Crystal, Case, Theory, Remark, Result
a bilayer of SnSSe (S-Sn-Se from the bottom) on ZrS2 in AbC BcA stacking, "sites lettered from the bottom, anions in capitals, strained to a common lattice", rev-vdW-DF2, not checked against measurements, valence band maximum relative to the vacuum above -6.016 eV; conduction band minimum relative to the vacuum above -5.347 eV
parallel bilayer of CdI2-type ZnBr2 on GaSe in AbbA CaB stacking, "sites lettered from the bottom, anions in capitals, strained to a common lattice", HSE06 on r2SCAN+rVV10 geometries, not checked against measurements, valence band maximum relative to the vacuum above (at 0.21 of the way from Γ to K) -6.220 eV; share of the valence band maximum on layer 1 from the bottom 96 %; share of the valence band maximum on layer 2 from the bottom 4 %; conduction band minimum relative to the vacuum above (at Γ) -3.296 eV; share of the conduction band minimum on layer 1 from the bottom 83 %; share of the conduction band minimum on layer 2 from the bottom 17 %
3-layer stack of α-In2Se3-type In2S3 (fourfold side up) in AcBbA BaCcB CbAaC stacking, "sites lettered from the bottom, anions in capitals", DFT (LDA), "not checked against measurements; rough, as the gap is nearly or fully closed", valence band maximum relative to the vacuum above -4.250 eV; conduction band minimum relative to the vacuum above -4.293 eV
"SnS2 under SnSSe (S-Sn-Se from the bottom), AbC AcB-stacked bilayer", "sites lettered from the bottom, anions in capitals, strained to a common lattice", rev-vdW-DF2 with spin-orbit coupling, not checked against measurements, valence band maximum relative to the vacuum above (at Γ) -5.901 eV; share of the valence band maximum on layer 1 from the bottom 0.00 %; share of the valence band maximum on layer 2 from the bottom 100 %; conduction band minimum relative to the vacuum above (at M) -5.339 eV; share of the conduction band minimum on layer 1 from the bottom 27 %; share of the conduction band minimum on layer 2 from the bottom 73 %
bilayer of GaSe-type GaInS2 (S-Ga-In-S from the bottom) on SnS2 in AbC BaaB stacking, "sites lettered from the bottom, anions in capitals, strained to a common lattice", DFT (LDA), not checked against measurements, valence band maximum relative to the vacuum above -6.657 eV; conduction band minimum relative to the vacuum above -5.880 eV
"two-layer GaSe in parallel orientation (lower layer AbbA, upper layer BccB)", "under a vertical pressure of 1 GPa, sites lettered from the bottom, anions in capitals", optB86b-vdW, not checked against measurements, valence band maximum relative to the vacuum above -5.575 eV; conduction band minimum relative to the vacuum above -4.198 eV
parallel bilayer ZnI2 (CdI2 prototype) in the laterally shifted AbC BcA stacking, "sites lettered from the bottom, anions in capitals", rev-vdW-DF2, not checked against measurements, valence band maximum relative to the vacuum above -6.176 eV; conduction band minimum relative to the vacuum above -4.484 eV
α-In2Se3-type In2Te3 bilayer with AcBbA BcCaB stacking and the fourfold-coordinated cations of both layers next to the interface, "sites lettered from the bottom, anions in capitals", optB86b-vdW, "not checked against measurements; a layer's own planes slip at some shifts, so it may keep its form only by symmetry", valence band maximum relative to the vacuum above -5.593 eV; conduction band minimum relative to the vacuum above -5.215 eV